DFT results

| crystal | symmetry | system | method | remark | theoretical smallest direct gap [eV] | lab value |
|---|---|---|---|---|---|---|
| HfOTe | P4/nmm | - | ωB97X | - | 6.380 | - |
| In$_{2}$S$_{3}$ | Imm2 | +2% uniaxial deformation along [100], cell otherwise fixed | HSE12 | - | 2.268 | unstrained In2S3 (β, tetragonal, spinel type, I41/amd): smallest direct gap = 2.03 eV |
| Sc$_{5}$AlN$_{6}$ | Pmmm | - | PBEsol | doubtful: the gap is so narrow that the bands may be crossed or inverted | 0.050 | - |
| Hf$_{2}$PtS$_{4}$Se$_{2}$ | P3m1 | - | rSCAN | - | 1.361 | - |
| Ba4CaTe5 | I4/mmm | on the lattice of Sr4CaTe5 | PBEsol | - | 1.050 | - |
| CN | Pnnm | - | GLLB-SC | - | 6.064 | - |
| NiPdAg$_{2}$O$_{4}$ | P2/m | (001) biaxial strain, ε = -1% | HSE06 | - | 1.327 | - |
| MgPbF6 | R-3 | - | HSE06 | - | 5.590 | - |
| ordered GaP$_{0.6}$Sb$_{0.4}$ | I$\bar{4}$m2 | - | HSE06 | - | 1.042 | - |
| SrLa2TiO6 | R-3 | on the lattice of CaLa2TiO6 | r2SCANh | - | 4.954 | - |
| BeMg3Se2Te2 | Pmm2 | - | HSE06 | - | 2.883 | - |
| In$_{4}$BP$_{5}$ | R3m | lattice fixed to that of Ga$_{4}$BP$_{5}$ | HSE06 | doubtful | 0.527 | - |
| CsClF$_{2}$ | C2/m | - | HSE06 | - | 5.761 | - |
| SrMgAsI | R$\bar{3}$m | - | HISS | - | 3.284 | - |
| Hf$_{2}$SnS$_{4}$Se$_{2}$ | P$\bar{3}$m1 | - | HSE06+D3 | - | 1.757 | - |
| YSc$_{3}$O$_{8}$ | Cm | (010) biaxial strain, ε = -0.8% | r2SCAN0 | - | 6.692 | - |